At the mTASK level, MgCaCs₂P₂ in P4̄m2, No. 115 shows a harmonic mean of the directional hole effective masses of 2.304 m_e.

At the TASK level, ScYNa₂Te₄ in P2/m, No. 10 shows a harmonic mean of the directional hole effective masses of 0.383 m_e.

At the DFT-r2SCAN level, Al3PAs2 in Imm2 shows a harmonic mean of the directional hole effective masses of 0.299 m_e.

According to PBEsol+D3, Ca3Zn3BiAs2H3 in R3 has a harmonic mean of the directional hole effective masses of 0.553 m_e.

At the DFT-r2SCAN level, PbHgCs₂Cl₆ in Fm3̄m, No. 225 shows a harmonic mean of the directional hole effective masses of 0.486 m_e.

According to DFT-PBEsol, FeAuF6 in R-3 (remark: doubtful: the gap is so narrow that the bands may be inverted) has a harmonic mean of the directional hole effective masses of 0.818 m_e.

At the DFT-PBEsol level, Zn₂GeSeS₃ in Cm, No. 8 shows a harmonic mean of the directional hole effective masses of 0.692 m_e, a Hill shear modulus of 25.46 GPa, a Young's modulus (Voigt–Reuss–Hill average) of 63.90 GPa, an isotropic Poisson ratio (VRH) of 0.255 and a longitudinal sound speed in the polycrystalline material of 4.298 km/s.

At the DFT-PBEsol level, Nb₂LiNaO₄ in P3̄m1, No. 164 (1 + 1 superlattice) shows a harmonic mean of the directional hole effective masses of 0.640 m_e, a Hill shear modulus of 107.7 GPa, a Young's modulus (Voigt–Reuss–Hill average) of 264.5 GPa, a maximum zone-centre vibrational frequency of the computational cell of 694.8 1/cm, an isotropic Poisson ratio (VRH) of 0.228 and a longitudinal sound speed in the polycrystalline material of 7.295 km/s.

According to DFT-r2SCAN, Ca2PbTe3 in P-3m1 has a harmonic mean of the directional hole effective masses of 0.340 m_e.

According to DFT (LDA), Cs₃ClBr₂ in P3̄m1, No. 164 (remark: doubtful) has a harmonic mean of the directional hole effective masses of 1.786 m_e.

According to DFT (LDA), Au₂K₂RbCsSb₂ in Pm, No. 6 (remark: doubtful) has a harmonic mean of the directional hole effective masses of 1.273 m_e.

At the r2SCAN+D3(BJ)-ATM level, ScNbO₄ (scandium niobate) in C2/m, No. 12 shows a harmonic mean of the directional hole effective masses of 5.691 m_e.

At the DFT-r2SCAN level, SnSr₂Se₃ in P3̄m1, No. 164 shows a harmonic mean of the directional hole effective masses of 0.500 m_e.

According to DFT-r2SCAN, Zn₅CdS₄Te₂ in P3m1, No. 156 has a harmonic mean of the directional hole effective masses of 0.322 m_e.

According to DFT-PBEsol, LuCsTeSe in R3m, No. 160 (remark: doubtful) has a harmonic mean of the directional hole effective masses of 0.370 m_e.

According to PBEsol+D3, CaLiP in P6₃/mmc, No. 194 has a harmonic mean of the directional hole effective masses of 0.236 m_e, a Hill shear modulus of 47.42 GPa, a Young's modulus (Voigt–Reuss–Hill average) of 110.2 GPa, an elastic tensor component C11 of 132.1 GPa and an elastic tensor component C12 of 26.63 GPa.